Computed values

[DFT (r2SCAN)] tetragonal Al2CdSb4Sn (I-4): total magnetic moment per atom = 0.0 μB per atom
[DFT (LDA)] Ba2PbTaO6 (R-3): total magnetic moment per atom = 0.0 μB per atom